Computed values

compound, symmetry, case, functional, remark, result
Ni4Ru3Al, "Pmmm, no. 47", "(001)-plane biaxial strain: +1.5%, cell clamped out of plane", r²SCAN, -, electronic density of states near the Fermi level (within about 0.2 eV) 1.170 states/eV per atom; strain-induced change in total energy 8.394 meV per atom; average of the two in-plane principal stresses (tension taken as positive) 7.447 GPa
Ti3MoAl2, "P-3m1, no. 164", uniaxially strained by +0.75% along [0001], HSE06, "doubtful: the average over energy may be far from the value at the Fermi level itself, and can even change the other way", electronic density of states near the Fermi level (within about 0.2 eV) 0.210 states/eV per atom
SrMgNi2Si2, "P-3m1, no. 164", constrained to the SrMgPt2Si2 lattice, HSE12, -, electronic density of states near the Fermi level (within about 0.2 eV) 0.264 states/eV per atom
NiWAs2, "P6_3/mmc, no. 194", -, GGA-PBEsol, -, electronic density of states near the Fermi level (within about 0.2 eV) 0.322 states/eV per atom; Voigt–Reuss–Hill shear modulus 92.44 GPa; modulus of elasticity (Hill average) 237.2 GPa; C11 263.2 GPa; C12 122.5 GPa; C13 142.5 GPa
ZnZr, Pm-3m, -, TPSS, -, electronic density of states near the Fermi level (within about 0.2 eV) 0.280 states/eV per atom; average electron speed at the Fermi level 3.263 10⁵ m/s
TiPt2Al, "P4/mmm, no. 123", -, r²SCAN, -, electronic density of states near the Fermi level (within about 0.2 eV) 0.710 states/eV per atom; average electron speed at the Fermi level 3.693 10⁵ m/s
Ba2FePtO6, "Fm-3m, no. 225", -, r²SCAN, -, electronic density of states near the Fermi level (within about 0.2 eV) 0.338 states/eV per atom; DOS spin polarization near E_F -91.30 %; largest local spin magnetic moment μ_spin 3.958 Bohr magnetons
Zr2AgNiCu2In2, "P-4m2, no. 115", -, AM05, -, electronic density of states near the Fermi level (within about 0.2 eV) 0.264 states/eV per atom